| Formula | Symmetry | Case | Theory | Remark | Result |
|---|---|---|---|---|---|
| BaIn4GeSi2 | P4/mmm | - | SevenNet-0 (machine-learned potential) | - | lowest optical phonon at the zone centre (negative if imaginary) 28.67 cm⁻¹ |
| BiOCl | - | sheet | DFT (r2SCAN) | - | theoretical smallest direct gap 3.894 eV |
| rhombohedral Co$_4$Sn | R$\bar{3}$m, rhombohedral | - | hybrid DFT (HSE06) | doubtful | volume 15.2 Å³ per atom |
| tetragonal Mg$_2$CuFeO$_3$Se | P4/nmm, tetragonal | - | optPBE-vdW | - | density of states within about 0.4 eV of the Fermi level 0.406 states/eV per atom; spin polarisation near the Fermi level -57.49 %; largest spin moment on one atom 2.835 μB |
| triclinic C$_{12}$H$_{12}$N$_2$Te$_2$ | P$\bar{1}$, triclinic | at 6 GPa | r²SCAN+D3(BJ) | - | theoretical band gap 1.17 eV |
| cubic Mg$_2$Ni | Fm$\bar{3}$m, cubic | - | DFT (PBEsol) | - | bulk modulus 57 GPa |
| cubic MnRuRhGe | F$\bar{4}$3m, cubic | -3% biaxial strain in the (001) plane, other dimensions held | DFT (PBEsol) | - | mean distance to the nearest neighbour 2.530 Å; shortest distance from Ru to its first shell of neighbours 2.530 Å; longest distance from Ru to its first shell of neighbours 2.530 Å |
| tetragonal Mn$_2$IrNi$_3$Ga$_2$ | P$\bar{4}$m2, tetragonal | - | DFT (r2SCAN) | - | density of states within about 0.2 eV of the Fermi level 0.376 states/eV per atom; spin polarisation near the Fermi level -14.30 %; largest spin moment on one atom 3.721 μB |
| tetragonal NbRu$_5$Ge$_4$ | P4/mmm, tetragonal | - | r²SCAN+SOC | - | density of states within about 0.2 eV of the Fermi level 0.408 states/eV per atom |
| monoclinic ZrW$_2$TiC$_4$ | C2/m, monoclinic | +0.8% biaxial strain in the (001) plane | DFT (PBEsol) | - | density of states within about 0.2 eV of the Fermi level 0.328 states/eV per atom; energy relative to the unstrained cell 2.677 meV/atom; mean in-plane stress, positive in tension 4.932 GPa |
| AuLi4 | I4/m | - | SevenNet-l3i5 (machine-learned potential) | - | volume 16.4 Å³ per atom |
| tetragonal Mn$_2$Cu$_2$N | P4/mmm, tetragonal | - | WC | - | theoretical band gap 0.00 eV |
| D0a NbNi$_3$ | - | -1% uniaxial strain along [100] | DFT (PBEsol) | - | density of states within about 0.2 eV of the Fermi level 0.646 states/eV per atom; energy relative to the unstrained cell 1.188 meV/atom; uniaxial stress, positive in tension -3.119 GPa |
| TiPd3 | Pmmn | +1.5% biaxial strain in the (001) plane | DFT (r2SCAN) | - | energy relative to the unstrained cell 5.789 meV/atom; mean in-plane stress, positive in tension 4.183 GPa |
| tetragonal UPd2Si2 | I4/mmm, No. 139 | +3.6% biaxial strain in the (001) plane, other dimensions held | MACE-MPA-0 (machine-learned potential) | - | energy relative to the unstrained cell 35.59 meV/atom; mean in-plane stress, positive in tension 8.455 GPa |
| FePd3Ni4 | Immm | - | PET-OMat-S (machine-learned potential) | without LO-TO splitting | top optical phonon 246 cm⁻¹ |
| Sc4SbS2 | Cmcm | -4.5% biaxial strain in the (001) plane, other dimensions held | DFT (r2SCAN) | - | density of states within about 0.4 eV of the Fermi level 0.493 states/eV per atom; mean in-plane stress, positive in tension -11.35 GPa |
| orthorhombic Cu$_2$ZnGeTe$_4$ | Aem2, orthorhombic | - | DFT (PBEsol) | - | volume 26.8 Å³ per atom |
| trigonal Li$_3$AcSb$_2$ | P$\bar{3}$m1, trigonal | on the lattice of Li3AcBi2 | DFT (PBEsol) | - | elastic constant C33 76.53 GPa; elastic constant C44 26.83 GPa; Poisson's ratio (Hill average) 0.190; longitudinal speed of sound in a polycrystal 3.572 km/s; transverse speed of sound in a polycrystal 2.211 km/s; elastic Debye temperature 248.1 K |
| orthorhombic Y$_8$C$_2$BiAs$_3$ | Amm2, orthorhombic | - | hybrid DFT (HSE06) | - | density of states within about 0.4 eV of the Fermi level 0.599 states/eV per atom |
| monoclinic GaAl$_4$BP$_6$ | Cm, monoclinic | - | optB88-vdW | - | theoretical band gap 1.14 eV |
| monoclinic Sn$_3$Bi$_2$Se$_3$Te$_3$ | C2/m, monoclinic | - | hybrid DFT (HSE06) | - | theoretical band gap 0.00 eV |
| tetragonal Ir$_2$RhCo$_4$Ni | P4/mmm, tetragonal | - | MACE-MPA-0 (machine-learned potential) | - | elastic constant C44 165.1 GPa; Poisson's ratio (Hill average) 0.264; longitudinal speed of sound in a polycrystal 5.692 km/s; transverse speed of sound in a polycrystal 3.224 km/s; elastic Debye temperature 460.5 K |
| MoCu3Co2 | P-6m2 | - | EAM (force field) | - | volume 12.7 Å³ per atom |